Q: What does PBEsol give for KHfCl3 [P63/mmc]?
A: The ΔEf is -1.58 eV/atom.

Q: What does r2SCAN give for Ag2CuIn4 [#12]?
A: The ΔEf is -0.03 eV/atom.

Task: estimate the rev-vdW-DF2 result for ZrTeSe4 [#12].
Answer: ΔEf -0.67 eV/atom

Q: What does SevenNet-0 (machine-learned potential) give for Ag2HgSnSe4 [Pmn21]?
A: The ΔEf is -0.26 eV/atom.

Q: What does PBEsol give for Fe6GaSn [P4/mmm]?
A: The ΔEf is -0.03 eV/atom.

Q: What does r2SCAN give for BaSrScHfO6 [F-43m]?
A: The ΔEf is -3.33 eV/atom.

Task: estimate the SevenNet-0 (machine-learned potential) result for ZrRh2Cu [I4/mmm].
Answer: ΔEf -0.58 eV/atom

Q: What does HSE06 give for Ni2Al3 [I4/mmm]?
A: The ΔEf is -0.58 eV/atom.
Measurements on Ni2Al3 (P-3m1) find a formation enthalpy of -67.5 kcal/mol (298 K).

Q: What does RPA@r2SCAN give for Au2NiSn [#123] (remark: doubtful: it includes the strain energy of another functional's geometry)?
A: The ΔEf is 0.05 eV/atom.

Task: estimate the optPBE-vdW result for PdAu2Sn4 [#166] (remark: doubtful: it includes the strain energy of another functional's geometry).
Answer: ΔEf -0.19 eV/atom

Task: estimate the SOGGA result for TiPdAu [#107].
Answer: ΔEf -0.62 eV/atom

Task: estimate the r2SCAN result for ordered NdIn0.5Ga0.5 [#123].
Answer: ΔEf -0.57 eV/atom